DFT results

With r2SCAN meta-GGA, we obtain for Be2UN2 (P-3m1, #164) an E_form of -1.1 eV atom⁻¹.
With HSEsol, we obtain for KCaInSb2 (I-4m2, #119) a net magnetization of 0.0 Bohr magnetons per atom.
Calculations on KSrSb (P6_3/mmc, #194) with HSE06 hybrid DFT yield a calculated band gap of 1.1 eV.
Calculations on VAlB (Cmcm, #63) with DFT (PBE) yield a V/N of 11 Å^3/atom.
With DFT (PBE), we obtain for NaNbF6 (P42nm) an E_form of -3.1 eV atom⁻¹.
With r2SCAN+rVV10, we obtain for CsZn2(BO3)F2 (R32, #155) a mean sound velocity (Debye average) of 1.79 km s⁻¹, a fastest elastic wave speed in any crystal direction of 5.64 km s⁻¹, a speed of the slowest acoustic mode in its slowest direction of 1.27 km s⁻¹, a polycrystalline specific acoustic impedance ρv_L of 14.4 MRayl and a κ_min (Cahill, 300 K) of 0.62 W/mK.
With DFT (PBE), we obtain for LaMgTl (P63mc) a net magnetization of 0.0 Bohr magnetons per atom.
Calculations on SrSm2BeO5 (P222_1, #17) with DD-r2SCANH (remark: 4f levels left out) yield an excess of the smallest direct bandgap over the fundamental bandgap at the DD-r2SCANH level of 0.00 eV.
Calculations on ordered BiBr0.25Cl0.75 (Cm, #8) with r2SCAN+rVV10 yield an E_form of -0.7 eV atom⁻¹.
Calculations on La2CeO5 (Pnma, #62) (temperature: 300) with Boltzmann equation in PET-OMat, on a structure that the potential relaxed and DFT didn't yield a wave-like tunneling fraction of κL at 300 K from the Boltzmann transport equation with a machine learning potential of 24 %, a MLIP-BTE ratio of four-phonon to total scattering for heat-conducting modes at T = 300 K of 3 %, a κ-weighted median phonon MFP (MLIP, BTE, 300 K) of 10.2 nm, a κph(300 K) along a from Boltzmann transport with a machine-learned force field of 2.19 W/mK, a κph,b (300 K, MLIP + BTE) of 3.66 W/mK and a c-axis κ_lat at 300 K from Boltzmann transport with a machine-learned force field of 2.43 W/mK.
Calculations on Tc3Ge (Pm-3m) (no spin) with r2SCAN meta-GGA yield a V/N of 14 Å^3/atom.
With DFT (PBE), we obtain for CsNi2PdS4 (Cmmm, #65) a V/N of 26 Å^3/atom.